Computed values

| compound | space group | system | functional | remark | result | measured |
|---|---|---|---|---|---|---|
| Sn2HfSiO6 | R3 | sheet, 1 layer | HSE06 | - | ionization potential 6.22 eV | - |
| AgIn3IrPtY3 | P3 | neutral Ag on the In site, pure-element reservoirs, 27-atom supercell | HSE06 | doubtful: it includes the strain energy of another functional's geometry | ΔE_f 0.81 eV | - |
| GeSi6C6Sn | Cm | neutral Si vacancy (site 4 of 6), 42-atom cell, from the pure elements | OFR2 | doubtful: it includes the strain energy of another functional's geometry | ΔE_f 5.58 eV | - |
| S3Se4Zn7 | R3m | P-on-Se substitution (site 2 of 4), sublattice concentration 1/12 | r2SCAN | - | a-axis length 3.907 Å; c 67.34 Å; mean distance between the dopant and its 4 nearest neighbours 2.301 Å; change in average atomic volume -0.701 % | - |
| CdGe2O6Zn(001) | C2/c | 10.6 Å thick layer | r2SCAN | - | γ_surf 1.08 J/m² | - |
| potassium cyanide(010) | Cc | 10.9 Å thick layer | PBEsol | - | electron affinity χ 0.88 eV | - |
| Ca-Zr-Pd compound Ca4ZrPd5 | P4/mmm | (110) surface plane, 9.7 Å thick layer | HSE06 | - | calculated band gap E_g 0.00 eV | - |
| antiperovskite tetramanganese nitride | Pm-3m | - | HSE06 | - | maximum spin magnetic moment on a single atom 4.154 μ_B | ordered moment 3.53 μB (antiperovskite, powder, for Mn, 300 K, corner site Mn(I), neutron diffraction) |
| Ta2WO6 | P42/mnm | (001) surface, 8.5 Å film | HSE06 | - | work function φ 3.00 eV | - |
| Ba-Ni-Ga compound BaNiGa2 | R-3m | - | SevenNet-l3i5 (machine-learned potential) | - | V/N 23.3 Å³/atom | - |
| Cu-In-Ga compound Cu6InGa | P-6m2 | neutral Ga on the Cu site (site 2 of 2), pure-element reservoirs, 24-atom supercell | MACE-MPA-0 (machine-learned potential) | - | ΔE_f 0.08 eV | - |
| Ir-Co-Ni compound IrCo4Ni3 | P3m1 | (11-20) surface plane, 6.3 Å thick layer | PBEsol | - | work function φ 4.64 eV | - |
| beta-rubidium silanide(001) | - | 13.2 Å thick layer | TASK | - | ionization potential 4.44 eV | - |
| BaMg2Au | Cmcm | (001) surface, 16.8 Å film | r2SCAN | - | DOS near E_F (about ±0.2 eV) 0.527 states/eV per atom | - |
| BaAu2SnS4 (barium gold tin sulfide) | I222 | - | HSE06 | - | calculated band gap E_g 1.86 eV | - |
| CaNi4Sn2 | I4/mcm | (101) surface, 13.6 Å film | r2SCAN | - | γ_surf 1.36 J/m² | - |
| Ti3Nb3Ge4 | Amm2 | neutral Ge vacancy (site 2 of 3), 40-atom cell | EV93 | - | DOS near E_F (about ±0.4 eV) 0.535 states/eV per atom | - |
| Ni5O8 (nickel oxide) | C2/m | neutral missing Ni atom (site 1 of 3), supercell of 26 atoms | PBEsol | not the ground state; doubtful: the moment doesn't fit the electron count, so bands are partly filled on this k-mesh | DOS near E_F (about ±0.4 eV) 0.668 states/eV per atom; spin polarisation in the vicinity of the Fermi level -18.75 %; net spin magnetic moment per cell 6.253 μ_B; maximum spin magnetic moment on a single atom 0.935 μ_B | - |
| Sc3GaO (scandium gallium oxide) | Cmcm | - | SevenNet-l3i5 (machine-learned potential) | - | formation energy from the elements -1.53 eV atom⁻¹ | - |
| Cd3HgZn2S6 (cadmium mercury zinc sulfide) | P3m1 | P-on-S substitution (site 5 of 6), sublattice concentration 1/18 | SevenNet-l3i5 (machine-learned potential) | - | substitution energy 1.29 eV | - |
| Ca-Y-Ag compound Ca5YAg3 | Amm2 | - | PET-OMat-S (machine-learned potential) | - | aggregate shear-wave velocity V_S 1.752 km/s; elastic Debye temperature θ_D 188.0 K | - |
| BaSrSn2O4 (barium strontium tin oxide) | Pmm2 | - | MACE-MPA-0 (machine-learned potential) | - | V/N 23.9 Å³/atom | - |
| HgMgSeTe | Pm | - | PBEsol | - | electron band mass 0.06 mₑ | - |
| SrPd2Ge2 (strontium palladium germanide) | I4/mmm | - | PBEsol | - | V/N 19.5 Å³/atom | - |
| AsSbSnZn | I212121 | In-on-Sn substitution, sublattice concentration 1/8 | r2SCAN+D3(BJ) | - | substitution energy -0.13 eV | - |
| PtCoO2 (platinum cobalt oxide) | R-3m | Lu-on-Pt substitution, sublattice concentration 1/7 | r2SCAN | - | a-axis length 2.846 Å; c 17.97 Å; mean distance between the dopant and its 2 nearest neighbours 2.123 Å; change in average atomic volume 2.714 % | - |
| Hf-Zr-Co compound HfZr2Co3 | P-3m1 | (10-10) surface plane, 3.8 Å thick layer | HSE06 | - | calculated band gap E_g 0.00 eV | - |
| Fe2In3GaSe8 (iron indium gallium selenide) | C2 | - | PBEsol | - | avg. distance from In to its 4 NNs 2.610 Å; avg. distance from Ga to its 4 NNs 2.448 Å | - |
| Mg3Au2InGe3 (magnesium gold indium germanide) | Cm | - | LDA | doubtful: it includes the strain energy of another functional's geometry | mixing enthalpy with respect to C2/m Mg3Au2Ge4 and C2/m Mg3Au2In4 2.942 meV atom⁻¹ | - |
| AcAt3 | - | film, in (0001) orientation,, approximately 12 Å thick, with Br on the outermost At sites | PBEsol | - | ionization potential 5.22 eV | - |
| Zr-Pt-Zn compound ZrPt6Zn5 | C2/m | - | r2SCAN | - | DOS near E_F (about ±0.4 eV) 0.238 states/eV per atom | - |
| Ge2SiSn | Amm2 | Sb-on-Si substitution, sublattice concentration 1/8 | r2SCAN+rVV10 | doubtful | substitution energy 0.62 eV | - |